DFT results

Task: estimate the r²SCAN+rVV10 result for tetragonal Ca₄Sb₂Te in I4̄2d, tetragonal.
Answer: bulk modulus 42 GPa

Q: What does r²SCAN+U+rVV10 give for monoclinic GaV₃O₉ in C2/c, monoclinic?
A: The bulk modulus is 43 GPa.

Q: What does DFT (r2SCAN) give for inverse Heusler Fe₂CoGa?
A: The bulk modulus is 172 GPa.

Q: What does DFT (r2SCAN) give for hexagonal Sc₅As₄Te in P6₃/mmc, hexagonal?
A: The bulk modulus is 87 GPa.

Q: What does DFT (r2SCAN) give for Sc3In in Pm-3m?
A: The bulk modulus is 66 GPa.

Task: estimate the DFT (r2SCAN) result for monoclinic NiRh₂Se₄ in C2/m, monoclinic.
Answer: bulk modulus 78 GPa

Q: What does DFT (r2SCAN) give for antifluorite Li₂O?
A: The bulk modulus is 87 GPa.
As measured, it has a bulk modulus of 90 GPa (anti-fluorite).

Q: What does DFT (r2SCAN) give for BaPtO3 in P63mc?
A: The bulk modulus is 71 GPa.

Q: What does r²SCAN+U give for olivine LiMnAsO₄?
A: The bulk modulus is 83 GPa.

Task: estimate the r²SCAN+rVV10 result for triclinic Sr₂Se₃ in P1̄, triclinic.
Answer: bulk modulus 44 GPa

Q: What does DFT (r2SCAN) give for tetragonal NbAuAl₂ in P4/mmm, tetragonal?
A: The bulk modulus is 151 GPa.

Q: What does DFT (r2SCAN) give for hexagonal Mg₄MnB₁₀ in P6/mmm, hexagonal?
A: The bulk modulus is 160 GPa.

Q: What does DFT (r2SCAN) give for Ta2BC in Cmcm?
A: The bulk modulus is 301 GPa.

Task: estimate the DFT (r2SCAN) result for Heusler Co₂HfGa.
Answer: bulk modulus 164 GPa

Task: estimate the DFT (r2SCAN) result for NaCl-type CsF (non-spin-polarized).
Answer: bulk modulus 26 GPa
Measurements on CsF (rock-salt, Fm-3m) find a bulk modulus of 23.5 GPa.

Task: estimate the DFT (r2SCAN) result for Na3PaF8 in I4/mmm.
Answer: bulk modulus 49 GPa